Computed values

Formula, Space group, Theory, Result
MnPdPtIn, "I-4m2, No. 119", r2SCAN, mean Bader basin volume (Mn) 11.2 Å³; mean Bader basin volume (Pd) 17.7 Å³; mean Bader basin volume (Pt) 21.3 Å³; mean Bader basin volume (In) 14.8 Å³
SrCa2Sn4, "C2/c, No. 15", r2SCAN, mean Bader basin volume (Sr) 21.9 Å³; mean Bader basin volume (Ca) 16.1 Å³; mean Bader basin volume (Sn) 40.0 Å³